Crystal  Symmetry  Case  Theory  Result  lab value
CdCr(BF4)2  P-1  -  r2SCAN+rVV10  mass density 3.27 g/cm³; E_coh per atom 4.69 eV atom⁻¹  -
monoclinic K3TaMn2P4  Cm  -  r2SCAN+rVV10  mass density 3.53 g/cm³; formation energy with respect to competing phases 136 meV/atom; E_coh per atom 3.82 eV atom⁻¹  -
monoclinic Na2SnTeO6  P21/c  -  DFT-r2SCAN  mass density 5.65 g/cm³; formation energy with respect to competing phases 10 meV/atom; E_coh per atom 4.11 eV atom⁻¹  -
rhombohedral LuZrNi2Sn2  R3m  -  DFT-r2SCAN  mass density 8.65 g/cm³; formation energy with respect to competing phases 26 meV/atom; E_coh per atom 4.99 eV atom⁻¹; N(EF) 0.54 per eV per atom  -
ZnBeB2O5  P-1  -  r2SCAN+rVV10  mass density 3.46 g/cm³; E_coh per atom 6.02 eV atom⁻¹  -
monoclinic Cs7KPdP  Pm  -  DFT-r2SCAN  mass density 2.11 g/cm³; E_coh per atom 1.47 eV atom⁻¹; N(EF) 0.886 per eV per atom  -
Cu2SiTe3  Imm2  -  DFT-r2SCAN  mass density 5.73 g/cm³; formation energy with respect to competing phases 23 meV/atom; E_coh per atom 3.32 eV atom⁻¹; N(EF) 0.12 per eV per atom  Cu2SiTe3 (cubic or tetragonal): density = 5.47 g/cm³ (300 K)
hexagonal Sc3NiPd2Ga3  P-62m  -  DFT-r2SCAN  mass density 6.86 g/cm³; formation energy with respect to competing phases -2 meV/atom; E_coh per atom 4.54 eV atom⁻¹; N(EF) 0.87 per eV per atom  -
Co2TiSi  Fm-3m  no spin  DFT-r2SCAN  mass density 7.04 g/cm³; E_coh per atom 5.22 eV atom⁻¹; N(EF) 1.32 per eV per atom  -
zinc-blende carborundum  -  -  DFT-r2SCAN  mass density 3.22 g/cm³; formation energy with respect to competing phases -299 meV/atom; E_coh per atom 6.44 eV atom⁻¹  density = 3.19 g/cm³ (β, single crystal, whisker), cohesive energy = 6.34 eV per atom (β (cubic))
Tl10SeI8  P1  -  DFT-PBE  mass density 5.90 g/cm³; formation energy with respect to competing phases 30 meV/atom; E_coh per atom 2.35 eV atom⁻¹  -
BaPbTi2O6  I4mm  -  DFT-r2SCAN  mass density 6.84 g/cm³; formation energy with respect to competing phases 5 meV/atom; E_coh per atom 6.10 eV atom⁻¹  -
MnSO3  R-3  -  r2SCAN+U  mass density 3.46 g/cm³; formation energy with respect to competing phases 89 meV/atom  MnSO3 (phase not stated): density = 4 g/cm³ (298 K)
tetragonal Ti8Ni8In3  P4/m  -  DFT-r2SCAN  mass density 6.90 g/cm³; formation energy with respect to competing phases 120 meV/atom; E_coh per atom 4.62 eV atom⁻¹; N(EF) 0.59 per eV per atom  -
tetragonal vanadium antimonate  P-421m  -  r2SCAN+U  mass density 5.94 g/cm³; formation energy with respect to competing phases -28 meV/atom  VSbO4 (P42/mnm): density = 5980 kg/m³
Cs2KSi2O3(OH)5  Cm  -  DFT-r2SCAN  mass density 3.05 g/cm³; E_coh per atom 4.52 eV atom⁻¹  -
SrHgF4  Pmc21  -  r2SCAN+rVV10  mass density 7.44 g/cm³; formation energy with respect to competing phases 7 meV/atom; E_coh per atom 4.00 eV atom⁻¹  -
NaIO2F2  Cmcm  -  DFT-r2SCAN  mass density 3.92 g/cm³; formation energy with respect to competing phases -68 meV/atom; E_coh per atom 3.13 eV atom⁻¹  -
ScPtBi  F-43m  -  r2SCAN+D4  mass density 11.03 g/cm³; formation energy with respect to competing phases -162 meV/atom; N(EF) 0.01 per eV per atom  -
orthorhombic FrNiO  Cmcm  -  DFT-r2SCAN  mass density 6.28 g/cm³; formation energy with respect to competing phases 41 meV/atom  -
tetragonal CaLuAlO4  P4/nmm  -  DFT-r2SCAN  mass density 6.58 g/cm³; formation energy with respect to competing phases 33 meV/atom; E_coh per atom 6.52 eV atom⁻¹  -
cubic magnesium fluorozirconate  -  -  DFT-PBE  mass density 2.90 g/cm³; formation energy with respect to competing phases -64 meV/atom; E_coh per atom 5.53 eV atom⁻¹  -
tetragonal Na2PtH2  I4/mmm  treated as non-magnetic  DFT-HSE06  mass density 5.59 g/cm³  -
monoclinic palladium disulfide  Cc  -  r2SCAN+rVV10  mass density 4.83 g/cm³; E_coh per atom 3.86 eV atom⁻¹  PdS2 (orthorhombic, Pbca): density = 4.71 g/cm³
monoclinic EuPS3  P21/c  -  DFT-r2SCAN  mass density 3.97 g/cm³; formation energy with respect to competing phases -63 meV/atom; E_coh per atom 4.18 eV atom⁻¹  -
orthorhombic K2CrS2  Immm  -  DFT-PBE  mass density 2.52 g/cm³; formation energy with respect to competing phases 79 meV/atom; E_coh per atom 3.28 eV atom⁻¹  -
hexagonal DyPtAl  P-62m  -  DFT-PBE  mass density 10.71 g/cm³; formation energy with respect to competing phases 24 meV/atom; N(EF) 0.80 per eV per atom  -
tetragonal Ti2Bi  I4/mmm  -  DFT-r2SCAN  mass density 7.83 g/cm³; formation energy with respect to competing phases -41 meV/atom; E_coh per atom 4.13 eV atom⁻¹; N(EF) 0.50 per eV per atom  -
monoclinic Cr2NbWO8  P2  -  DFT-r2SCAN  mass density 6.62 g/cm³; E_coh per atom 6.17 eV atom⁻¹; N(EF) 0.18 per eV per atom  -
RbRuBr3  Pm-3m  -  r2SCAN+rVV10  mass density 5.06 g/cm³; E_coh per atom 3.18 eV atom⁻¹  -
tetragonal Fe3BeSi3  I4mm  -  DFT-r2SCAN  mass density 6.28 g/cm³; formation energy with respect to competing phases 17 meV/atom; E_coh per atom 4.80 eV atom⁻¹; N(EF) 0.10 per eV per atom  -
RbBi2F7  P1  -  DFT-r2SCAN  mass density 5.94 g/cm³; E_coh per atom 3.84 eV atom⁻¹  -